r²SCAN predicts that ScNi3C (Pm-3m) has a main component V_zz of the EFG tensor at Sc of 0.00 ×10²¹ V/m², a main component V_zz of the EFG tensor at Ni of -1.78 ×10²¹ V/m², an asymmetry parameter of the electric field gradient at Ni of 0.00, a Ni NQCC (absolute value) of 6.98 MHz, a highest ν_NQR(Ni) of 3.49 MHz and a main component V_zz of the EFG tensor at C of 0.00 ×10²¹ V/m².
r²SCAN predicts that Cu4NiS4 (I-42m) has a main component V_zz of the EFG tensor at Ni of 0.28 ×10²¹ V/m², an asymmetry parameter of the electric field gradient at Ni of 0.00, a Ni NQCC (absolute value) of 1.09 MHz, a highest ν_NQR(Ni) of 0.543 MHz, a main component V_zz of the EFG tensor at S of 4.50 ×10²¹ V/m² and an asymmetry parameter of the electric field gradient at S of 0.15.
r²SCAN predicts that La2Ni4AgGe3 (P-4m2) has a main component V_zz of the EFG tensor at La of -4.18 ×10²¹ V/m², an asymmetry parameter of the electric field gradient at La of 0.52, a La NQCC (absolute value) of 20.8 MHz, a highest ν_NQR(La) of 4.34 MHz, a main component V_zz of the EFG tensor at Ag of 7.93 ×10²¹ V/m² and an asymmetry parameter of the electric field gradient at Ag of 0.00.
r2SCAN+U gives CaCuO2 (C2/m) a main component V_zz of the EFG tensor at Ca of -3.06 ×10²¹ V/m², an asymmetry parameter of the electric field gradient at Ca of 0.74, a Ca NQCC (absolute value) of 3.02 MHz, a highest ν_NQR(Ca) of 0.610 MHz, a main component V_zz of the EFG tensor at Cu of -9.08 ×10²¹ V/m² and an asymmetry parameter of the electric field gradient at Cu of 0.31.
r²SCAN gives Pd6Ag2BAs (R-3) a main component V_zz of the EFG tensor at As of 8.18 ×10²¹ V/m², an asymmetry parameter of the electric field gradient at As of 0.01, an As NQCC (absolute value) of 61.5 MHz and a highest ν_NQR(As) of 30.7 MHz.
r2SCAN+U+rVV10 gives FeH2Br5 (P21/m) a main component V_zz of the EFG tensor at Fe of -6.89 ×10²¹ V/m², an asymmetry parameter of the electric field gradient at Fe of 0.66, a main component V_zz of the EFG tensor at H of 1.94 ×10²¹ V/m², an asymmetry parameter of the electric field gradient at H of 0.01, a H NQCC (absolute value) of 0.134 MHz and a highest ν_NQR(H) of 0.101 MHz.
r²SCAN predicts that Tl2MnHf2S6 (C2/m) has a main component V_zz of the EFG tensor at Hf of 1.45 ×10²¹ V/m², an asymmetry parameter of the electric field gradient at Hf of 0.71, a Hf NQCC (absolute value) of 118 MHz and a highest ν_NQR(Hf) of 23.9 MHz.
r²SCAN gives Sr5ZrTi4O15 (P4/mmm) a main component V_zz of the EFG tensor at Zr of 17.0 ×10²¹ V/m², an asymmetry parameter of the electric field gradient at Zr of 0.00, a Zr NQCC (absolute value) of 72.5 MHz and a highest ν_NQR(Zr) of 21.7 MHz.